Calculated properties

We ran PBEsol+D3 on Cl1 Li1 O3 (#11) (remark: doubtful: it relaxed to a cell whose proportions differ from the given one's by over 8%) and found that its lowest q = 0 optical phonon frequency ν_opt (minus sign if imaginary) is -59.97 cm-1. When Hf3Nb3C4 (P3m1) is calculated with MACE-MPA-0 (machine-learned potential), the lowest q = 0 optical phonon frequency ν_opt (minus sign if imaginary) is -54.42 cm-1. When Al3 As1 Sb2 (#156) (under biaxial strain of -1.5% in the (11-20) plane) is calculated with PBE, the lowest q = 0 optical phonon frequency ν_opt (minus sign if imaginary) is 44.62 cm-1. We ran SevenNet-0+D3(BJ) (machine-learned potential) on Ge1 Se6 Sn2 (#162) (at 4.5 GPa) and found that its lowest q = 0 optical phonon frequency ν_opt (minus sign if imaginary) is 32.90 cm-1. When Ag1 Na1 O1 (#216) is calculated with PET-MAD-S 1.6 (machine-learned potential), the lowest q = 0 optical phonon frequency ν_opt (minus sign if imaginary) is 126.7 cm-1. When In3NPAs (P3m1) is calculated with PET-OMat-S (machine-learned potential), the lowest q = 0 optical phonon frequency ν_opt (minus sign if imaginary) is 36.87 cm-1. We ran GFN1-xTB (tight binding) on 2H-tungsten diselenide (#194) (under biaxial strain of +2.4% in the (0001) plane) and found that its lowest q = 0 optical phonon frequency ν_opt (minus sign if imaginary) is 20.85 cm-1. When NiPd (P-3m1) is calculated with SevenNet-l3i5 (machine-learned potential), the lowest q = 0 optical phonon frequency ν_opt (minus sign if imaginary) is 38.97 cm-1. We ran PBEsol on Nb1 O6 Sr2 Ti1 (#123) and found that its lowest q = 0 optical phonon frequency ν_opt (minus sign if imaginary) is 87.01 cm-1. When InGa2P3 (P3m1) (-2.4% biaxial strain in the (11-20) plane) is calculated with PET-OMAD-S (machine-learned potential), the lowest q = 0 optical phonon frequency ν_opt (minus sign if imaginary) is 46.71 cm-1. When zinc germanium nitride (#160) is calculated with PET-OMAD-S+D3(BJ) (machine-learned potential), the lowest q = 0 optical phonon frequency ν_opt (minus sign if imaginary) is 118.2 cm-1. When Bi1 K1 La1 O6 Ta1 (#99) is calculated with MACE-MPA-0 (machine-learned potential), the lowest q = 0 optical phonon frequency ν_opt (minus sign if imaginary) is -64.22 cm-1. We ran PBE on B2 P1 Sb1 (#156) and found that its lowest q = 0 optical phonon frequency ν_opt (minus sign if imaginary) is 141.2 cm-1. We ran LDA on CdHgSe2 (P-4m2) (-3% biaxial strain in the (001) plane) and found that its lowest q = 0 optical phonon frequency ν_opt (minus sign if imaginary) is 21.01 cm-1. We ran PBE on S1 Se1 Zn2 (#115) and found that its lowest q = 0 optical phonon frequency ν_opt (minus sign if imaginary) is 79.65 cm-1. When titanium monosilicide (#65) (under biaxial strain of -1.5% in the (001) plane) is calculated with PET-OMAD-S (machine-learned potential), the lowest q = 0 optical phonon frequency ν_opt (minus sign if imaginary) is 194.0 cm-1. When Mo2 Re1 S8 W1 (#187) is calculated with GFN1-xTB (tight binding) (remark: doubtful: it relaxed to a cell whose proportions differ from the given one's by over 8%), the lowest q = 0 optical phonon frequency ν_opt (minus sign if imaginary) is 11.79 cm-1. When HfSiO4 (C2) is calculated with SevenNet-l3i5 (machine-learned potential), the lowest q = 0 optical phonon frequency ν_opt (minus sign if imaginary) is 16.39 cm-1. When Ge1 Si1 (#53) ([100]–[010] shear strain: +4.5%) is calculated with GFN1-xTB (tight binding), the lowest q = 0 optical phonon frequency ν_opt (minus sign if imaginary) is 64.43 cm-1. We ran PBE on L12 Fe3Pt (Pm-3m) (at 3 GPa) and found that its lowest q = 0 optical phonon frequency ν_opt (minus sign if imaginary) is 133.1 cm-1. We ran PET-OMAD-S+D3(BJ) (machine-learned potential) on Bi1 Sb3 Se6 (#160) and found that its lowest q = 0 optical phonon frequency ν_opt (minus sign if imaginary) is 27.69 cm-1. When Bi1 O2 Y2 (#139) (under biaxial strain of -0.75% in the (001) plane) is calculated with LDA, the lowest q = 0 optical phonon frequency ν_opt (minus sign if imaginary) is 66.36 cm-1. When In2GaAlSb4 (Cm) is calculated with PET-OMat-S (machine-learned potential), the lowest q = 0 optical phonon frequency ν_opt (minus sign if imaginary) is 33.22 cm-1. When cubic cesium lead fluoride (#221) (under biaxial strain of +1% in the (001) plane) is calculated with LDA, the lowest q = 0 optical phonon frequency ν_opt (minus sign if imaginary) is -76.15 cm-1.